| compound | symmetry | system | method | remark | result | measured |
|---|---|---|---|---|---|---|
| ThPbF6 | Cmme | - | r2SCAN+rVV10 | - | energy of formation -3.75 eV per atom | - |
| PNH5Cl | Pmn21 | - | r2SCAN+D4 | - | density 1.42 g/cm³; energy above competing phases 123 meV/atom | - |
| ZnLaPO | P4/nmm | - | DFT-r2SCAN | - | volume 18.1 Å³ per atom | - |
| MoGeSi | I4mm | - | DFT-r2SCAN | - | bulk modulus 196 GPa | - |
| hexagonal Dy2O3 | - | - | DFT-r2SCAN | 4f levels left out | computed band gap 4.72 eV | Dy2O3 (Ia-3): band gap 5.0 eV |
| SrTa2O6 | P4/mmm | compare: structure | PBEsol against the same structure | - | energy in PBEsol above the lower structure in its try's report 20 meV per atom | - |
| LaSeBr | R-3m | - | HSEsol | - | net moment 0.00 μB per atom | - |
| Cs2ReO2F4 | C2/m | - | DFT-r2SCAN | - | energy of formation -2.53 eV per atom | - |
| BaTe2 | Pa-3 | - | DFT-r2SCAN | - | volume 47.2 Å³ per atom | - |
| LiAlO2 | P41212 | - | DFT-r2SCAN | - | density 2.63 g/cm³; cohesive energy 5.67 eV/atom | density 2.615 g/cm³ (γ) |
| MnRbH3 | Pm-3m | - | r2SCAN+rVV10 | - | computed band gap 2.25 eV | - |
| NbOCl2 | P21/c | gap: HSE06, wavelength: 589, thickness: 500 | r2SCAN+rVV10 | - | computed Kane energy of the transition across the least direct gap 0.00 eV | - |
| IrCuBa3O6 | C2/c | - | DFT-r2SCAN | - | energy of formation -2.05 eV per atom | - |
| LuAgTe2 | P-3m1 | - | DFT-HSE06 | - | computed least direct gap 2.00 eV | - |
| Tl3PtK | Pm-3m | - | DFT-PBE | - | volume 33.2 Å³ per atom | - |
| Cu7O8 | Immm | - | DFT-r2SCAN | - | volume 12.2 Å³ per atom | - |